Calculated properties

Bis(acetylacetonato)dioxomolybdenum adsorbed on a full inhibitor layer of aniline (bound by aniline → C6H6N* + ½ H2; 2.0 per nm²) on bare W(110) (1.48 nm² cell) was studied in rev-vdW-DF2//r2SCAN+rVV10 (remark: not checked against measurements), where its molecular adsorption energy (negative if bound) equals -3.97 eV.